aqueous conversion of [Co(HPO4)(H2O)5] (octahedral, quartet, ligand bound by 1 phosphoryl O, protonated at phosphoryl O) to [Co(HPO4)(H2O)4] (square pyramidal, quartet, ligand bound by 1 phosphoryl O, protonated at phosphoryl O), balanced by liquid water; ligand, in any protonation state: phosphate; r2SCAN-D4/SMD//B3LYP-D4 with no outer waters (remark: not checked against measurements; a structure keeps a stray imaginary mode); ΔG° at 25 °C 18.8 kJ mol⁻¹